Computed values

## CuCoRu2Al4 (Amm2)
r²SCAN results
volume: 12.8 Å³ per atom

## WSnO5 (C2), under uniaxial strain of +2% in the [010] direction
MACE-MPA-0 (machine-learned potential) results
volume: 12.5 Å³ per atom

## InSc2Se4Cl (C2/m)
PBEsol results
remark: doubtful: the gap is so narrow that the bands may be inverted
hole mass (harmonic mean over directions): 0.464 m_e

## C14H20CuF12N2O2 (P2/c), at a pressure of 1.5 GPa
EV93 results
largest spin moment on one atom: 0.562 μB

## Na8SF6 (R-3)
HSE06 results
calculated band gap: 4.25 eV

## Pd4CaO8 (R-3m), under biaxial strain of -3% in the (0001) plane
r²SCAN results
remark: doubtful: the average over energy may be far from the value at the Fermi level itself, and can even change the other way
density of states within about 0.4 eV of the Fermi level: 0.797 states/eV per atom

## C6H10Cl4N4Pt (P-1), at a pressure of 1 GPa
optB88-vdW results
electron effective mass: 2.37 electron masses

## ScBi2S4I (C2/m)
PET-MAD-S 1.6 (machine-learned potential) results
shear modulus (Hill average): 22.11 GPa
Young's modulus (Hill average): 54.36 GPa
Poisson's ratio (Hill average): 0.230
longitudinal speed of sound in a polycrystal: 3.355 km/s
transverse speed of sound in a polycrystal: 1.988 km/s
elastic Debye temperature: 219.5 K

## Bi2SbS4 (Imma), under uniaxial strain of -1% in the [100] direction
HSE06 results
calculated band gap: 0.00 eV

## AlBa3O4F (I4/mcm)
HSE06 results
calculated band gap: 5.52 eV

## HfY5N6 (C2/m), at a pressure of 10 GPa
HSE12s results
density of states within about 0.4 eV of the Fermi level: 0.104 states/eV per atom

## Cr3Ti3CN5 (P3m1)
r²SCAN results
lattice constant a: 2.993 Å
lattice constant c: 14.56 Å
density: 5.612 g/cm³
mean distance to the nearest neighbour: 2.080 Å